| Formula | Symmetry | Case | expt. | Method | Remark | Result |
|---|---|---|---|---|---|---|
| Au6La | C2/c | neutral La vacancy, 28-atom cell, Au-rich | - | r2SCAN | - | formation enthalpy 0.87 eV |
| Al4GaPAs4 | Cm | Ge replacing As (site 4 of 4), 1 in 16 | - | HSE06 | - | calculated max. energy gap near EF 1.795 eV; calculated HOMO-LUMO energy gap ΔEHL 0.000 eV |
| HgNaPS4 | I-4 | (100) surface plane, 12.7 Å film | - | HSE06 | doubtful: the cells may differ in a second way, such as a distortion that only some of them made, so their differences needn't come from the stated change | electron affinity (EA) 2.94 eV |
| Zn3ZrSc | - | thin film exposing the (010) face, about 13 Å thick (on the ordered crystal's own axes) | - | PBEsol | - | DOS within ~0.2 eV of EF 0.898 states/eV per atom |
| Au5PdCa8 | I-4 | neutral native Ca interstitial, 28-atom cell | - | LDA | - | DOS within ~0.4 eV of EF 0.577 states/eV per atom |
| wadsleyite (Mg2SiO4) | Imma | Sb replacing Si, 1 in 4 | undoped Mg2SiO4 (forsterite, Pnma): band gap 8.7 eV (300 K, normal-incidence specular reflectance) | M08-SO | doubtful | calculated max. energy gap near EF 4.213 eV |
| Cr3W2V | P4/mmm | (101) surface plane, 11.2 Å film | - | PBEsol | - | electron work function 4.08 eV |
| Sr2LaTaO6 | P21/c | neutral Sr vacancy, 40-atom cell | - | HISS | doubtful | calculated max. energy gap near EF 3.240 eV |